{"formula": "CHCHCCHCHCHCCH* + O* → CHCHCCHCHCHCC* + OH* step on the (100) surface of Rh", "xc": "rev-vdW-DF2", "stretched C-H bond length in the TS geometry (bond breaking) [Å]": 1.37, "TS H···O distance (bond formation) [Å]": 1.36, "magnitude of the TS imaginary frequency with the slab atoms held fixed [cm-1]": 1690, "net adsorbate charge at the transition state from Bader analysis [e]": -1.40, "ZPE correction to the forward barrier [eV]": -0.13}